r2SCAN gives CsRbLiRhBr₆ (P3m1, #156) (-1.5% isotropic strain within the (112̄0) plane) a strain perpendicular to the (112̄0) plane of 0.749 %.